1. indium gallium oxide (amorphous, 1 In per 2 Ga), O atom (bonded to 1 In and 2 Ga; 2.84 Å from the defect) at interstitial H (charge +1; as a hydroxyl; nearest metals Ga at 2.4 Å, Ga at 2.5 Å, In at 3.0 Å, Ga at 3.2 Å and Ga at 3.3 Å): LAK on r²SCAN geometries (remark: such values missed their lab check; a learned potential made the glass; includes a lasting rearrangement of the glass) ¹⁷O quadrupole coupling C_Q (eQV_zz/h) 5.13 MHz
2. the reaction Ru(acac)2(CO)2* + O* → Ru(acac)(CO)2* + CH3C(O)2CHC(CH3)O* on Ru(0001) precovered with 7.5 O per nm², 1.59 nm² cell, acac: acetylacetonate: harmonic transition-state theory on optB88-vdW//rev-vdW-DF2 (remark: the same calculation in rev-vdW-DF2 missed its lab check on clean surfaces' barriers; the barrier may be too low, as DFT didn't follow the whole path; DFT didn't follow the whole path; may be too fast, as any rise to the separated fragments isn't counted) 200 °C forward rate constant per site at unit coverages, log10(k/s⁻¹) -11.5, 300 °C forward rate constant per site at unit coverages, log10(k/s⁻¹) -7.3, 400 °C forward rate constant per site at unit coverages, log10(k/s⁻¹) -4.2
3. interstitial O in the near-interface region of the Al2SiO5/GaN(0001) system, 1.3 Å into the amorphous Al2SiO5 from interface 2, the N face, (000-1), of GaN against Al2SiO5, bonded to 2 Al + 1 Si at charge +2, bonded to 3 Al at charge -2, Fermi level at the VBM of GaN, against O2 molecules: r²SCAN (remark: one site in one model; includes a wider rearrangement of the stack; its depth differs with its charge; not checked against measurements) E_f (q = -2) 1.91 eV
4. tantalum disilicide (P6222), boron trapped by the tantalum vacancy, 4 Si around B, vacancy creation plus B insertion, α-boron and elemental Ta reservoirs: r²SCAN+rVV10 on rescaled r²SCAN geometries (remark: not checked against measurements) E_sol (no ZPE) 4.37 eV